First-principles data

With r2SCAN+rVV10, we obtain for the ligand transfer F* + Si(CH3)4 → CH3* + SiF(CH3)3, which hands CH3 to a top Al atom (originally bonded to 2 O and 2 F) on amorphous Al2O3 with 7.2 F per nm² (1.11 nm² cell) (remark: one patch of a glass that a learned potential made; the surface is metastable, as it has a lower form) a r(C-Al) at the TS, bond formed of 1.99 Å, a r(Si-F) at the TS, bond formed of 2.07 Å, a Si-C separation at the saddle point (bond broken in the reaction) of 2.55 Å and a lower bound on the imaginary-mode wavenumber of the transition state of 136 cm-1.
With r2SCAN+rVV10, we obtain for the ligand transfer F* + Si(CH3)4 → CH3* + SiF(CH3)3, which hands CH3 to a top Al atom (originally bonded to 5 F) on fivefold-coordinated site on the α-AlF₃ (011̄2) surface (cell area 1.92 nm²) a r(C-Al) at the TS, bond formed of 2.00 Å, a r(Si-F) at the TS, bond formed of 2.01 Å, a Si-C separation at the saddle point (bond broken in the reaction) of 2.66 Å, a F-Al separation at the saddle point (bond broken in the reaction) of 1.75 Å and a lower bound on the imaginary-mode wavenumber of the transition state of 125 cm-1.